First-principles data

Calculations on B20 RuSi with GGA-PBE yield a Hill-averaged shear modulus G$_{H}$ of 100.6 GPa, a Young's modulus (Voigt–Reuss–Hill average) of 259.8 GPa, a C$_{11}$ of 293.6 GPa, a C$_{12}$ of 164.5 GPa and a C$_{44}$ of 135.4 GPa.
With MACE-MPA-0 (machine-learned potential), we obtain for BaSr$_{2}$Ti$_{3}$O$_{9}$ (P$\bar{3}$m1) (remark: without LO-TO splitting) an ω$_{max}$(Γ) of 771 cm^-1.